Simulation summary

Crystal	System	Theory	Remark	Result
gallium zinc oxide (amorphous, 2 Ga per 1 Zn)	O atom (neighbours Ga at 1.90 Å (which has 4 O), Zn at 1.98 Å (4 O), Zn at 2.05 Å (4 O), Zn at 2.10 Å (4 O); 1.75 Å from the defect) at an O vacancy (charge +2; the missing O was bonded to 2 Ga and 2 Zn; nearest metals Ga at 1.8 Å, Zn at 2.3 Å, Zn at 2.6 Å, Ga at 2.6 Å and Zn at 3.0 Å), broadened by 1 eV, energy scale aligned to the experimental peak of ZnO	r2SCAN with a full core hole	such values missed their lab check; a learned potential made the glass; includes a lasting rearrangement of the glass	oxygen K-edge XAS onset (0.25 Mb cross-section threshold) 531.91 eV; normalized first moment of the O K-edge XAS spectrum over 528–548 eV 538.48 eV; location of the 1st of 3 maxima in the O K-edge absorption cross-section 532.8 eV; photon energy of O K-edge absorption peak 2 of 3 537.5 eV; O K-edge XANES peak position (peak 3 of 3) 540.7 eV
amorphous phase of In-Ga-Zn-O with 2:1:2 cation stoichiometry	O atom (neighbours Zn at 2.01 Å (which has 4 O), Ga at 2.17 Å (5 O), In at 2.18 Å (6 O), In at 2.27 Å (6 O)), undefected host, quenched structure no. 5, broadening width 1 eV, energies corrected to reproduce the experimental peak in ZnO	r2SCAN with a full core hole	such values missed their lab check; a learned potential made the glass	oxygen K-edge XAS onset (0.25 Mb cross-section threshold) 531.77 eV; normalized first moment of the O K-edge XAS spectrum over 528–548 eV 538.01 eV; location of the 1st of 3 maxima in the O K-edge absorption cross-section 534.0 eV; photon energy of O K-edge absorption peak 2 of 3 538.8 eV; O K-edge XANES peak position (peak 3 of 3) 544.4 eV
amorphous In-Ga-Zn oxide (In:Ga:Zn = 2:2:1)	O atom (of a hydroxyl; neighbours Zn at 2.02 Å (which has 4 O), Ga at 2.03 Å (5 O), In at 2.30 Å (6 O); H at 0.971 Å; 0.97 Å from the defect) at interstitial H (charge +1; as a hydroxyl; nearest metals Ga at 2.4 Å, In at 2.5 Å, Ga at 2.5 Å, Zn at 2.6 Å and Ga at 2.9 Å), 1 eV broadening, energy scale calibrated to ZnO's measured peak	r2SCAN with a full core hole	such values missed their lab check; a learned potential made the glass	oxygen K-edge XAS onset (0.25 Mb cross-section threshold) 534.11 eV; normalized first moment of the O K-edge XAS spectrum over 528–548 eV 539.35 eV; location of the 1st of 4 maxima in the O K-edge absorption cross-section 536.6 eV; photon energy of O K-edge absorption peak 2 of 4 540.0 eV; O K-edge XANES peak position (peak 3 of 4) 543.4 eV; oxygen K-edge absorption peak energy (4th of 4 peaks) 547.1 eV
amorphous phase of In-Ga-Zn-O with 3:2:1 cation stoichiometry	O atom (neighbours Ga at 1.83 Å (which has 4 O), Ga at 1.88 Å (4 O), Ga at 1.92 Å (5 O); 2.4 Å from the defect) at an O vacancy (charge 0; the missing O was bonded to 2 In and 2 Ga; nearest metals In at 1.9 Å, Ga at 2.2 Å, In at 2.3 Å, Ga at 2.4 Å and In at 2.9 Å), broadened by 1 eV, energy scale aligned to the experimental peak of ZnO	LAK with a full core hole on r2SCAN geometries	such values missed their lab check; a learned potential made the glass	oxygen K-edge XAS onset (0.25 Mb cross-section threshold) 532.87 eV; normalized first moment of the O K-edge XAS spectrum over 528–548 eV 538.92 eV; location of the 1st of 2 maxima in the O K-edge absorption cross-section 536.9 eV; photon energy of O K-edge absorption peak 2 of 2 541.7 eV
amorphous phase of In-Ga-Zn-O with 1:3:2 cation stoichiometry	O atom (neighbours Ga at 1.81 Å (which has 4 O), Ga at 1.86 Å (4 O), Zn at 1.97 Å (4 O)), undefected host, quenched structure no. 6, broadening width 1 eV, energies corrected to reproduce the experimental peak in ZnO	r2SCAN with half a core hole	such values missed their lab check; a learned potential made the glass	oxygen K-edge XAS onset (0.25 Mb cross-section threshold) 533.00 eV; normalized first moment of the O K-edge XAS spectrum over 528–548 eV 539.12 eV; O K-edge absorption peak energy (single peak) 537.0 eV
amorphous phase of In-Ga-Zn-O with 10:1:1 cation stoichiometry	O atom (neighbours Ga at 1.89 Å (which has 3 O), In at 2.14 Å (5 O), In at 2.29 Å (5 O), In at 2.29 Å (6 O); 2.27 Å from the defect) at an O vacancy (charge 0; the missing O was bonded to 2 In and 1 Ga; nearest metals Ga at 1.5 Å, In at 1.6 Å, In at 2.3 Å, In at 3.2 Å and In at 3.5 Å), broadened by 1 eV, energy scale aligned to the experimental peak of ZnO	r2SCAN with a full core hole	such values missed their lab check; a learned potential made the glass	oxygen K-edge XAS onset (0.25 Mb cross-section threshold) 531.48 eV; normalized first moment of the O K-edge XAS spectrum over 528–548 eV 538.43 eV; location of the 1st of 4 maxima in the O K-edge absorption cross-section 534.0 eV; photon energy of O K-edge absorption peak 2 of 4 537.9 eV; O K-edge XANES peak position (peak 3 of 4) 541.2 eV; oxygen K-edge absorption peak energy (4th of 4 peaks) 544.6 eV
amorphous phase of In-Ga-Zn-O with 4:1:1 cation stoichiometry	O atom (neighbours Ga at 1.88 Å (which has 4 O), Zn at 1.98 Å (4 O), In at 2.12 Å (6 O)), undefected host, quenched structure no. 7, broadening width 1 eV, energies corrected to reproduce the experimental peak in ZnO	r2SCAN with half a core hole	such values missed their lab check; a learned potential made the glass	oxygen K-edge XAS onset (0.25 Mb cross-section threshold) 531.93 eV; normalized first moment of the O K-edge XAS spectrum over 528–548 eV 538.71 eV; location of the 1st of 4 maxima in the O K-edge absorption cross-section 534.6 eV; photon energy of O K-edge absorption peak 2 of 4 537.3 eV; O K-edge XANES peak position (peak 3 of 4) 543.6 eV; oxygen K-edge absorption peak energy (4th of 4 peaks) 546.5 eV
indium zinc oxide (amorphous, 5 In per 1 Zn)	O atom (neighbours In at 2.10 Å (which has 6 O), In at 2.19 Å (6 O), In at 2.29 Å (6 O), In at 2.39 Å (6 O)), undefected host, quenched structure no. 6, broadening width 1 eV, energies corrected to reproduce the experimental peak in ZnO	r2SCAN with half a core hole	such values missed their lab check; a learned potential made the glass	oxygen K-edge XAS onset (0.25 Mb cross-section threshold) 531.03 eV; normalized first moment of the O K-edge XAS spectrum over 528–548 eV 538.18 eV; location of the 1st of 4 maxima in the O K-edge absorption cross-section 532.9 eV; photon energy of O K-edge absorption peak 2 of 4 535.6 eV; O K-edge XANES peak position (peak 3 of 4) 538.3 eV; oxygen K-edge absorption peak energy (4th of 4 peaks) 543.7 eV
reduced-density amorphous InGaZnO4 (ρ = 4.75 g cm⁻³)	O atom (of those within 4 Å) whose 1s level changes most at an O vacancy (charge +2)	r2SCAN with a full core hole	such values missed their lab check; a learned potential made the glass; some sites aren't minima in HSE06; some sites include a lasting rearrangement of the glass	onset energy E_onset of the O K absorption edge at 0.25 Mb (average of 36 site values, 1 eV broadening, calibrated against the measured ZnO peak) 531.69 eV; minimum O K-edge absorption onset over 36 sites (cross-section threshold 0.25 Mb, 1 eV broadening, calibrated to the measured ZnO peak) 529.89 eV; highest site-resolved O K-edge NEXAFS onset (36 sites, threshold of 0.25 Mb, spectra broadened by 1 eV and calibrated to the experimental peak of ZnO) 532.42 eV; 1σ width of the distribution of O K-edge absorption onset energies over 36 sites 0.60 eV; onset energy of oxygen K-shell absorption (0.25 Mb crossing, 1 eV spectral broadening, calibrated with the measured ZnO peak, average of the 3 atoms with bonds to 2 Ga and 1 Zn) 532.03 eV; onset energy of oxygen K-shell absorption (0.25 Mb crossing, 1 eV spectral broadening, calibrated with the measured ZnO peak, average of the 5 atoms with bonds to 2 In and 1 Ga) 531.23 eV
amorphous In-Ga-Zn oxide (In:Ga:Zn = 5:1:3)	O atom (neighbours Ga at 1.97 Å (which has 5 O), Zn at 2.04 Å (4 O), In at 2.09 Å (5 O), In at 2.33 Å (7 O)), defect-free, quenched sample 5, 1 eV broadening, energy scale calibrated to ZnO's measured peak	r2SCAN with half a core hole	such values missed their lab check; a learned potential made the glass	oxygen K-edge XAS onset (0.25 Mb cross-section threshold) 531.49 eV; normalized first moment of the O K-edge XAS spectrum over 528–548 eV 538.96 eV; location of the 1st of 3 maxima in the O K-edge absorption cross-section 533.2 eV; photon energy of O K-edge absorption peak 2 of 3 535.8 eV; O K-edge XANES peak position (peak 3 of 3) 541.2 eV
amorphous phase of In-Ga-Zn-O with 3:1:1 cation stoichiometry	random O atom, no defects	LAK with a full core hole on r2SCAN geometries	such values missed their lab check; a learned potential made the glass	onset energy of oxygen K-shell absorption (0.25 Mb crossing, 1 eV spectral broadening, calibrated with the measured ZnO peak, average of the 5 atoms with bonds to 2 In and 2 Zn) 531.66 eV; O K-edge XAS onset energy averaged over the 9 sites coordinated by 3 In (at a cross section of 0.25 Mb, broadened by 1 eV, aligned to the experimental ZnO peak) 531.19 eV; onset energy of oxygen K-shell absorption (0.25 Mb crossing, 1 eV spectral broadening, calibrated with the measured ZnO peak, average of the 9 atoms with bonds to 3 In and 1 Ga) 531.96 eV; onset energy of oxygen K-shell absorption (0.25 Mb crossing, 1 eV spectral broadening, calibrated with the measured ZnO peak, average of the 5 atoms with bonds to 3 In and 1 Zn) 531.82 eV; O K-edge XAS onset energy averaged over the 6 sites coordinated by 4 In (at a cross section of 0.25 Mb, broadened by 1 eV, aligned to the experimental ZnO peak) 531.55 eV; E_centroid (O K-edge XAS, 528–548 eV, 1 eV broadening, calibrated to expt. ZnO peak, avg. of 64 sites) 538.38 eV
amorphous In-Ga-Zn oxide (In:Ga:Zn = 2:1:3)	O atom (neighbours Ga at 1.82 Å (which has 5 O), In at 2.09 Å (5 O), In at 2.17 Å (5 O)), defect-free, quenched sample 2, 1 eV broadening, energy scale calibrated to ZnO's measured peak	LAK with a full core hole on r2SCAN geometries	such values missed their lab check; a learned potential made the glass	oxygen K-edge XAS onset (0.25 Mb cross-section threshold) 531.58 eV; normalized first moment of the O K-edge XAS spectrum over 528–548 eV 538.85 eV; location of the 1st of 5 maxima in the O K-edge absorption cross-section 533.0 eV; photon energy of O K-edge absorption peak 2 of 5 537.8 eV; O K-edge XANES peak position (peak 3 of 5) 539.0 eV; oxygen K-edge absorption peak energy (4th of 5 peaks) 541.6 eV
indium gallium oxide (amorphous, 1 In per 1 Ga)	O atom (neighbours Ga at 1.86 Å (which has 5 O), In at 2.09 Å (5 O), In at 2.19 Å (6 O)), undefected host, quenched structure no. 5, broadening width 1 eV, energies corrected to reproduce the experimental peak in ZnO	r2SCAN with a full core hole	such values missed their lab check; a learned potential made the glass	oxygen K-edge XAS onset (0.25 Mb cross-section threshold) 531.62 eV; normalized first moment of the O K-edge XAS spectrum over 528–548 eV 538.58 eV; location of the 1st of 3 maxima in the O K-edge absorption cross-section 533.5 eV; photon energy of O K-edge absorption peak 2 of 3 536.0 eV; O K-edge XANES peak position (peak 3 of 3) 538.0 eV
amorphous phase of In-Ga-Zn-O with 1:1:2 cation stoichiometry	O atom (neighbours Ga at 1.91 Å (which has 4 O), Ga at 1.98 Å (4 O), In at 2.19 Å (5 O), In at 2.26 Å (6 O); 2.0 Å from the defect) at an O vacancy (charge +2; the missing O was bonded to 1 In and 2 Ga; nearest metals Ga at 1.8 Å, In at 2.4 Å, Ga at 2.7 Å, Ga at 3.2 Å and In at 3.6 Å), broadened by 1 eV, energy scale aligned to the experimental peak of ZnO	LAK with a full core hole on r2SCAN geometries	such values missed their lab check; a learned potential made the glass	oxygen K-edge XAS onset (0.25 Mb cross-section threshold) 532.50 eV; normalized first moment of the O K-edge XAS spectrum over 528–548 eV 538.57 eV; location of the 1st of 3 maxima in the O K-edge absorption cross-section 534.1 eV; photon energy of O K-edge absorption peak 2 of 3 537.9 eV; O K-edge XANES peak position (peak 3 of 3) 546.3 eV
amorphous phase of In-Ga-Zn-O with 2:3:1 cation stoichiometry	O atom (neighbours Ga at 1.76 Å (which has 3 O), In at 2.06 Å (6 O), Zn at 2.17 Å (5 O); 3.11 Å from the defect) at an O vacancy (charge +2; the missing O was bonded to 2 In and 2 Ga; nearest metals Ga at 2.4 Å, In at 2.5 Å, Ga at 2.6 Å, In at 2.9 Å and In at 3.6 Å), broadened by 1 eV, energy scale aligned to the experimental peak of ZnO	r2SCAN with half a core hole	such values missed their lab check; a learned potential made the glass	oxygen K-edge XAS onset (0.25 Mb cross-section threshold) 530.55 eV; normalized first moment of the O K-edge XAS spectrum over 528–548 eV 538.79 eV; location of the 1st of 4 maxima in the O K-edge absorption cross-section 534.4 eV; photon energy of O K-edge absorption peak 2 of 4 535.9 eV; O K-edge XANES peak position (peak 3 of 4) 537.8 eV; oxygen K-edge absorption peak energy (4th of 4 peaks) 545.2 eV
amorphous In-Zn oxide (In:Zn = 1:3)	O atom (neighbours Zn at 1.93 Å (which has 4 O), Zn at 1.97 Å (4 O), In at 2.15 Å (5 O), In at 2.24 Å (6 O)), defect-free, quenched sample 6, 1 eV broadening, energy scale calibrated to ZnO's measured peak	LAK with a full core hole on r2SCAN geometries	such values missed their lab check; a learned potential made the glass	oxygen K-edge XAS onset (0.25 Mb cross-section threshold) 532.35 eV; normalized first moment of the O K-edge XAS spectrum over 528–548 eV 538.11 eV; O K-edge absorption peak energy (single peak) 534.6 eV
amorphous In2O3	O atom (neighbours In at 2.08 Å (which has 4 O), In at 2.11 Å (5 O), In at 2.17 Å (6 O)), defect-free, quenched sample 7, 1 eV broadening, energy scale calibrated to ZnO's measured peak	r2SCAN with a full core hole	such values missed their lab check; a learned potential made the glass	oxygen K-edge XAS onset (0.25 Mb cross-section threshold) 531.03 eV; normalized first moment of the O K-edge XAS spectrum over 528–548 eV 537.81 eV; location of the 1st of 3 maxima in the O K-edge absorption cross-section 533.1 eV; photon energy of O K-edge absorption peak 2 of 3 537.6 eV; O K-edge XANES peak position (peak 3 of 3) 546.4 eV
amorphous In-Ga-Zn oxide (In:Ga:Zn = 1:4:1)	O atom (neighbours In at 2.08 Å (which has 5 O), In at 2.12 Å (5 O), In at 2.12 Å (6 O); 2.32 Å from the defect) at an O vacancy (charge +2; the missing O was bonded to 3 In and 1 Ga; nearest metals In at 2.4 Å, In at 2.5 Å, In at 2.5 Å, Ga at 2.5 Å and Ga at 3.2 Å), 1 eV broadening, energy scale calibrated to ZnO's measured peak	r2SCAN with a full core hole	such values missed their lab check; a learned potential made the glass; includes a lasting rearrangement of the glass	oxygen K-edge XAS onset (0.25 Mb cross-section threshold) 531.63 eV; normalized first moment of the O K-edge XAS spectrum over 528–548 eV 538.03 eV; location of the 1st of 2 maxima in the O K-edge absorption cross-section 532.8 eV; photon energy of O K-edge absorption peak 2 of 2 539.0 eV
amorphous phase of In-Ga-Zn-O with 3:1:2 cation stoichiometry	hydroxyl's O at interstitial H (charge +1)	r2SCAN with a full core hole	such values missed their lab check; a learned potential made the glass; some sites aren't minima in HSE06; some sites include a lasting rearrangement of the glass	O K-edge XAS onset energy averaged over the 6 sites coordinated by 3 In (at a cross section of 0.25 Mb, broadened by 1 eV, aligned to the experimental ZnO peak) 533.14 eV; E_centroid (O K-edge XAS, 528–548 eV, 1 eV broadening, calibrated to expt. ZnO peak, avg. of 29 sites) 539.32 eV; normalized first moment of the O K-edge XAS over 528–548 eV (1 eV broadening, energy axis aligned to the experimental ZnO peak, lowest of 29 sites) 538.62 eV; highest of 29 site-resolved oxygen K-edge absorption centroids (taken from 528 to 548 eV, spectra broadened by 1 eV and calibrated to the experimental ZnO peak) 540.17 eV; 1σ spread of the O K-edge absorption centroid over 29 sites 0.30 eV; site-averaged O K-edge XANES centroid for O coordinated by 2 In (3 sites, range 528–548 eV, broadening 1 eV, aligned to the experimental ZnO peak) 539.23 eV
amorphous In-Ga-Zn oxide (In:Ga:Zn = 1:3:6)	hydroxyl's O at interstitial H (charge +1)	r2SCAN with half a core hole	such values missed their lab check; a learned potential made the glass; some sites aren't minima in HSE06; some sites include a lasting rearrangement of the glass	onset energy of oxygen K-shell absorption (0.25 Mb crossing, 1 eV spectral broadening, calibrated with the measured ZnO peak, average of the 3 atoms with bonds to 1 In and 1 Zn) 533.17 eV; onset energy of oxygen K-shell absorption (0.25 Mb crossing, 1 eV spectral broadening, calibrated with the measured ZnO peak, average of the 6 atoms with bonds to 1 In and 2 Zn) 533.37 eV; O K-edge XAS onset energy averaged over the 8 sites coordinated by 3 Zn (at a cross section of 0.25 Mb, broadened by 1 eV, aligned to the experimental ZnO peak) 533.91 eV; E_centroid (O K-edge XAS, 528–548 eV, 1 eV broadening, calibrated to expt. ZnO peak, avg. of 31 sites) 540.23 eV; normalized first moment of the O K-edge XAS over 528–548 eV (1 eV broadening, energy axis aligned to the experimental ZnO peak, lowest of 31 sites) 539.72 eV; highest of 31 site-resolved oxygen K-edge absorption centroids (taken from 528 to 548 eV, spectra broadened by 1 eV and calibrated to the experimental ZnO peak) 540.67 eV
indium zinc oxide (amorphous, 1 In per 5 Zn)	O atom (neighbours Zn at 1.99 Å (which has 4 O), Zn at 2.00 Å (4 O), Zn at 2.07 Å (4 O), In at 2.33 Å (6 O), In at 2.34 Å (6 O)), undefected host, quenched structure no. 5, broadening width 1 eV, energies corrected to reproduce the experimental peak in ZnO	LAK with a full core hole on r2SCAN geometries	such values missed their lab check; a learned potential made the glass	oxygen K-edge XAS onset (0.25 Mb cross-section threshold) 532.15 eV; normalized first moment of the O K-edge XAS spectrum over 528–548 eV 538.19 eV; location of the 1st of 4 maxima in the O K-edge absorption cross-section 533.7 eV; photon energy of O K-edge absorption peak 2 of 4 535.7 eV; O K-edge XANES peak position (peak 3 of 4) 537.7 eV; oxygen K-edge absorption peak energy (4th of 4 peaks) 544.9 eV
amorphous Ga-Zn oxide (Ga:Zn = 1:2)	O atom (neighbours Ga at 1.82 Å (which has 4 O), Zn at 1.95 Å (4 O), Zn at 1.96 Å (4 O)), defect-free, quenched sample 5, 1 eV broadening, energy scale calibrated to ZnO's measured peak	LAK with a full core hole on r2SCAN geometries	such values missed their lab check; a learned potential made the glass	oxygen K-edge XAS onset (0.25 Mb cross-section threshold) 532.20 eV; normalized first moment of the O K-edge XAS spectrum over 528–548 eV 538.48 eV; location of the 1st of 2 maxima in the O K-edge absorption cross-section 534.0 eV; photon energy of O K-edge absorption peak 2 of 2 541.3 eV
gallium zinc oxide (amorphous, 1 Ga per 5 Zn)	hydroxyl's O at interstitial H (charge +1)	r2SCAN with half a core hole	such values missed their lab check; a learned potential made the glass; some sites include a lasting rearrangement of the glass	onset energy E_onset of the O K absorption edge at 0.25 Mb (average of 28 site values, 1 eV broadening, calibrated against the measured ZnO peak) 533.84 eV; minimum O K-edge absorption onset over 28 sites (cross-section threshold 0.25 Mb, 1 eV broadening, calibrated to the measured ZnO peak) 533.21 eV; highest site-resolved O K-edge NEXAFS onset (28 sites, threshold of 0.25 Mb, spectra broadened by 1 eV and calibrated to the experimental peak of ZnO) 534.42 eV; 1σ width of the distribution of O K-edge absorption onset energies over 28 sites 0.29 eV; onset energy of oxygen K-shell absorption (0.25 Mb crossing, 1 eV spectral broadening, calibrated with the measured ZnO peak, average of the 5 atoms with bonds to 1 Ga and 2 Zn) 534.01 eV; O K-edge XAS onset energy averaged over the 19 sites coordinated by 3 Zn (at a cross section of 0.25 Mb, broadened by 1 eV, aligned to the experimental ZnO peak) 533.85 eV
amorphous In-Zn oxide (In:Zn = 1:2)	O atom (neighbours Zn at 2.04 Å (which has 4 O), Zn at 2.09 Å (4 O), In at 2.11 Å (5 O), In at 2.15 Å (6 O)), defect-free, quenched sample 3, 1 eV broadening, energy scale calibrated to ZnO's measured peak	r2SCAN with a full core hole	such values missed their lab check; a learned potential made the glass	oxygen K-edge XAS onset (0.25 Mb cross-section threshold) 531.68 eV; normalized first moment of the O K-edge XAS spectrum over 528–548 eV 538.46 eV; location of the 1st of 3 maxima in the O K-edge absorption cross-section 534.5 eV; photon energy of O K-edge absorption peak 2 of 3 538.5 eV; O K-edge XANES peak position (peak 3 of 3) 541.1 eV